| Formula | System | Method | Remark | Most stable charge state when EF lies at the CBM of a-HfO2 [e] |
|---|---|---|---|---|
| oxygen vacancy (V_O) close to the interface between amorphous HfO2 and amorphous SiO2 | within non-crystalline HfO2, 0.3 Å from interface no. 1 | DFT-r2SCAN | one site in one model; shallow levels aren't counted; a lower structure may be missing | -2 |